Calculated properties

the elementary step RuO2* + * → RuO* + O* on Ru(0001) was studied in rev-vdW-DF2, where its Ru–O distance in the transition state, breaking bond equals 2.40 angstrom, its rigid-slab imaginary frequency at the first-order saddle point, given as a positive number equals 125 cm⁻¹, its Bader charge on the adsorbate in the transition state (net) equals -1.31 e and its zero-point energy contribution to the forward activation barrier equals -0.02 eV.